Computed values

According to r2SCAN+rVV10, one Ar atom in organosilicate glass (SiCOH) with 25% of its bridges as Si-CH₂-Si (Si₃₂C₁₆O₄₈H₃₂ model) (transition state at the bottleneck of one simulation cell, in a ring of 11 Si, 3 C and 8 O atoms, centered 0.89 Å from the nearest atom of the unperturbed glass, shortest contact Ar–H 2.37 Å) (remark: the glass is a bond-switching model) has a Bader charge on Ar of -0.02 e, a maximum displacement d_max of any glass atom of 1.88 Å and a glass strain energy of 0.59 eV.
According to transition-state theory on rev-vdW-DF2//r2SCAN+rVV10, the reaction O-H* + Ru(EtCp)2 → O-Ru(EtCp)* + EtCpH (Ru(EtCp)2 = bis(ethylcyclopentadienyl)ruthenium) at a full inhibitor layer of butanethiol (bound by BuSH + OH* → C4H9S* + H2O; 5.7 per nm²), less one molecule per cell, on native oxide of Co metal (wurtzite CoO(0001) model, 5.7 bridging OH groups per nm²) (1.40 nm² surface unit cell, gas-phase pressure of 10 Pa) (remark: not checked against measurements; a structure isn't fully relaxed; from a constrained structure, not a true saddle; the final products' energy is unknown; this method nearly closes the oxide's gap; with estimated vibrations) has a log10 of the net rate per site in s⁻¹ at 150 °C, for this reaction in the absence of competing ones of -64.2, a log10 of the net rate per site in s⁻¹ at 250 °C, for this reaction in the absence of competing ones of -52.1 and a log10 of the net rate per site in s⁻¹ at 350 °C, for this reaction in the absence of competing ones of -43.9.
At the optB88-vdW//r2SCAN+rVV10 level, Co(CO)3(NO) adsorbed on bare Cu(111) (0.88 nm² cell) (remark: not checked against measurements) shows an adsorption energy for molecular (undissociated) adsorption, negative if favourable of -0.53 eV.
According to PBE0-D3(BJ) on r2SCAN+rVV10 geometries, one Xe atom in SiO₂ in the amorphous state (remark: not checked against measurements; a learned potential made the glass) has an incorporation energy at the lowest-energy site (relative to the isolated gas species, negative if bound, median of 5 supercells) of -0.32 eV.
According to r2SCAN-D4//ωB97X-D3(BJ), gaseous Mo(MeCp)(NO)⁻ (quartet, anion of: (methylcyclopentadienyl)(nitrosyl)molybdenum) (remark: the doublet is spin-contaminated, so the true gap may differ much) has a ΔE_elec (doublet − quartet) of 0.32 eV.
At the PW6B95-D3(BJ)//ωB97X-D3(BJ) level, the gas-phase reaction Mo(cyclo[CH2CHCHCHCHCHCH])(CO)2 + SiH3OH → MoH(cyclo[CH2CHCHCHCHCHCH])(OSiH3)(CO)2 (second reactant: a molecular model of a lone silanol, in its smallest model; surface modeled: silica) (remark: not checked against measurements) shows a ΔH_r(T = 298 K) of -67.6 kJ mol⁻¹.
According to HSE06, polar orthorhombic (Pca21) HfO2 with Ce on 25% of the cation sites (stress-free, one quasi-random Hf24Ce8O64 cell, single domain, axis 1 the long one and 3 along the polarization as counted from fluorite) (remark: not checked against measurements) has a piezoelectric modulus d33 of -1.6 pm/V, a piezoelectric modulus d31 of -2.9 pm/V, a piezoelectric modulus d32 of -1.4 pm/V, a piezoelectric modulus d15 of -2.9 pm/V, a piezoelectric modulus d24 of 7.1 pm/V and a d33,f (clamped film, along c) of -2.92 pm/V.
At the ωB97M-V//ωB97X-D3(BJ) level, the gas-phase dissociation RuCpEt⁻ → RuCp + C2H5⁻ (remark: not checked against measurements) shows a dissociation energy at 0 K of 3.71 eV.